Calculated properties

Within r²SCAN+rVV10, KBCN (space group Ima2, #46) is found to have a ΔEf of -0.13 eV per atom. Within r²SCAN+rVV10, Ba2SbCl (space group R-3m, #166) is found to have a volumetric mass density of 4.61 g/cm3, an E_hull (compound itself excluded from the hull) of 76 meV/atom and a cohesive energy of the solid of 4.07 eV per atom. ScZr (space group Pmmn, #59) was studied in r²SCAN, where its ΔEf equals 0.01 eV per atom. CaZn7O8 (space group P3m1, #156) was studied in r²SCAN, at 300 K with vibrations, where its r2SCAN volume at 300 K including vibrational effects equals 12.49 Å³ per atom. Within GGA-PBEsol, LiInS2 (space group Pmc21) is found to have a ΔEf of -0.94 eV per atom. Within r²SCAN, HfAu4 (space group I4/m) is found to have a ΔEf of -0.42 eV per atom. Within HSE, LiBaInAs2 (space group I-4m2, #119) is found to have a magnetization M of 0.00 μB/atom. Within r²SCAN, harmonic, TiZnAl2 (space group P4/mmm, #123) is found to have a lowest Γ-point optical phonon frequency (r2SCAN, negative if imaginary) of 184 cm^-1, a max. phonon frequency at q = 0 (r2SCAN, without NAC) of 361 cm^-1, a lowest phonon frequency at cell-doubling wave vectors from r2SCAN (negative values denote imaginary modes) of 130 cm^-1, a softest unstable phonon frequency calculated with the r2SCAN functional (negative, or 0 if there is none) of 0 cm^-1, a r²SCAN maximum phonon frequency ω_max of 392 cm^-1 and a first moment of the normalized r2SCAN phonon density of states of 239 cm^-1.